Simulation summary

Within r2SCAN+rVV10, CsHgCl3 (#62) is found to have a formation energy per atom of -1.5 eV atom⁻¹.

Within DFT-r2SCAN, Tl2AlF5·H2O (#63) is found to have a formation energy per atom of -2.4 eV atom⁻¹.

Ca2CuFeO3S (#129) was studied in DFT-r2SCAN, where its formation energy per atom equals -2.1 eV atom⁻¹.

TaMo2O6 (#7) was studied in r2SCAN+U, where its formation energy per atom equals -2.5 eV atom⁻¹.